Calculated properties

Task: estimate the SevenNet-l3i5 (machine-learned potential) result for carbon replacing oxygen in ilmenite CdSnO3 (site fraction 1/24).
Answer: substitutional energy 6.7 eV

Task: estimate the SevenNet-0 (machine-learned potential) result for Hf6GaP2 (space group No. 189).
Answer: bulk modulus K 138 GPa

Q: What does HSE06 give for a neutral scandium-site vacancy (14-fold site) in Sc3PdAg2 (space group No. 123) (24-site supercell, all Δμ = 0 relative to the elemental phases) (remark: doubtful: it includes the strain energy of another functional's geometry)?
A: The E_f is 2.1 eV.

Task: estimate the PBEsol result for Sn3Bi6SbAs2 (space group No. 12).
Answer: density of states N(E) averaged over approximately EF ± 0.4 eV 0.539 states/eV per atom

Task: estimate the HSE06 result for sulfur replacing selenium (site 2 of 3) in Pb4SnSe5 (space group No. 166) (20% S doping).
Answer: calculated widest DOS gap near the Fermi level EF 0.532 eV and calculated energy gap between occupied and unoccupied states 0.532 eV

Task: estimate the PET-MAD-S 1.6 (machine-learned potential) result for the (001) face of RbSrCl3 (space group No. 62) (film thickness 15.2 Å).
Answer: surface energy σ 0.3 J m⁻²

Task: estimate the r2SCAN+D3(BJ) result for an isolated sheet of Hf4PtS10 (space group No. 12) (thickness of 2 layers).
Answer: hole effective mass (harmonic mean over directions) 0.480 m_0

Q: What does r²SCAN give for the (110) face of SrCaGe (space group No. 216) (film thickness 10.4 Å)?
A: The electron affinity (EA) is 2.7 eV.